Simulation summary

formula & space group & case & functional & remark & result \\
\hline
reaction cyclo[CH2CH2CH2CHCH]* → cyclo[CH2CH2CHCHCH]* + H* on Al-terminated γ-TiAl(110) & - & - & r²SCAN+rVV10//rev-vdW-DF2 & not checked against measurements; the slab's lower magnetic state isn't used & ΔE$_{rxn}$ (species adsorbed separately) -0.04 eV \\
reaction Ti(N(CH3)2)4* + H* → Ti(N(CH3)2)3* + HN(CH3)2* on Si-terminated TiSi(210) (axes b < c < a) & - & - & rev-vdW-DF2 & this method missed its lab check & transition-state energy relative to the separately adsorbed reactants 0.65 eV \\
BPSG dielectric containing three boron and two phosphorus atoms per 14 silicon atoms (represented by Si$_{28}$B$_6$P$_4$O$_{75}$) & - & reaction P-O + HF → P-F + H-O of one molecule with one P-O bond, 3 typical bonds, averaged & PBE0-D3(BJ) on r²SCAN+rVV10 geometries & the same calculation in r2SCAN+rVV10 missed its lab check on reaction energies; the glass is a bond-switching model & reaction energy relative to the gas-phase molecule and the pristine glass (negative = exothermic) 0.03 eV \\
gaseous BHBr⁺ & - & singlet, cation of: bromohydridoboron & ωB97X-D3(BJ) & - & E$_{ZPE}$ 0.325 eV \\
amorphous 10:1:1 indium-gallium-zinc oxide & - & Zn atom (bonded to 5 O at 1.94 to 2.32 Å), pristine structure from quench run 1 & r²SCAN with semicore states & such values missed their lab check; a learned potential made the glass & ⁶⁷Zn quadrupole coupling C_Q (eQV_zz/h) -17.5 MHz \\
gaseous Ti(OtBu)⁺ & - & triplet, rearranged, cation of: (tert-butoxo)titanium & ωB97M-V//ωB97X-D3(BJ) & the singlet is spin-contaminated, so the true gap is probably about twice this & E(singlet) − E(triplet) 0.33 eV \\
Br2 adsorbed on bare C54-TiSi2(001) & - & coverage 0.64 per nm², reacted: split into 2 × Br (on Ti), 1 Br-Br bond opened & r²SCAN+rVV10 & not checked against measurements; the thin slab distorts; the surface is metastable, as it has a lower form & reaction energy for chemisorption from the gas, with reaction at the surface (negative = exothermic) -5.36 eV \\
a-InGaZnO$_4$ (low density, 5.53 g/cc) & - & O atom (neighbours Ga at 1.88 Å (which has 4 O), Ga at 1.95 Å (4 O), Zn at 2.06 Å (4 O), Zn at 2.23 Å (5 O)), no defects, quench #2, broadening = 1 eV, energy calibrated to expt. ZnO peak & r²SCAN with a full core hole & such values missed their lab check; a learned potential made the glass & oxygen K-edge photoabsorption onset (defined by σ reaching 0.25 Mb) 532.66 eV; E$_{centroid}$ (O K-edge XAS, 528–548 eV) 538.28 eV; energy of the 1st of 2 peaks in the oxygen K-edge X-ray absorption spectrum 535.2 eV; energy of the 2nd of 2 maxima in the oxygen K-edge X-ray absorption spectrum 540.1 eV \\
In$_2$O$_3$ (amorphous) & - & In atom (bonded to 6 O at 2.09 to 2.35 Å) (the lower in coupling of 2 such), pristine structure from quench run 1 & HSE06 on r²SCAN geometries & such values missed their lab check, which had only other elements; a learned potential made the glass & ¹¹⁵In C_Q -172 MHz \\
adsorbate-free Cu(111) surface & - & ordered monolayer of the thiol C8H18S (R-SH → RS* + ½ H2, R = octyl), coverage 3.64 molecules nm⁻², 1 per surface cell & rev-vdW-DF2 & not checked against measurements & work function of the surface without the monolayer 5.07 eV \\
Mg-Si codoped zincblende AlN with 8.33% and 8.33% of the cations replaced, respectively & - & zero external stress, random alloy modelled by one Al$_{40}$Mg$_4$Si$_4$N$_{48}$ SQS & LDA & not checked against measurements & energy above the wurtzite phase 21.3 meV per formula unit \\
H atom loss from gaseous CH$_2$FO to form HCOF & - & parent molecule: fluoromethoxy radical & PBE0-D3(BJ)//ωB97X-D3(BJ) & not checked against measurements & ΔE$_{diss}$(0 K) 0.55 eV \\
TaN & P-6m2 & F trapped at a vacancy of N, F next to 6 Ta and 8 N & r2SCAN & - & smallest ħω of the three localized F modes in a rigid host lattice 38 meV; energy quantum of the second-highest of the three localised fluorine vibrations with the host held fixed 39 meV; highest vibrational mode energy ħω of F (host atoms fixed) 39 meV \\
Ru(0001) (clean surface) & - & bis(cyclopentadienyl)ruthenium adsorbed on a full inhibitor layer of aniline (bound by aniline → C6H6N* + ½ H2; 1.9 per nm²), A = 1.57 nm² per cell & rev-vdW-DF2//r²SCAN+rVV10 & not checked against measurements & molecular E$_{ads}$, negative for exothermic adsorption -0.76 eV \\
amorphous 2:1:1 indium-gallium-zinc oxide & - & In atom (neighbours O at 2.06, 2.15, 2.20, 2.22 and 2.52 Å; nearest metal Ga at 3.04 Å; 1.91 Å from the defect) with the most spin in its sphere at an O vacancy (charge +1; the missing O was bonded to 3 In and 1 Ga; nearest metals In at 1.9 Å, Ga at 2.2 Å, In at 2.7 Å, In at 3.4 Å and In at 3.6 Å) & HSE06 on r²SCAN geometries & a learned potential made the glass; this form is never the stable one in HSE06 & local s spin magnetization inside the PAW sphere 0.077 electrons; p spin population ρ$_p$ inside the atom's PAW sphere 0.057 electrons; l = 2 spin population in the atom's PAW augmentation sphere 0.016 electrons \\
Σ17[1$\bar{1}$0](334) symmetric tilt GB in BCC Ta & - & - & r2SCAN & not checked against measurements; a lower structure may exist; may depend on the cell's size & work of separation into two free surfaces 4.54 J/m^2 \\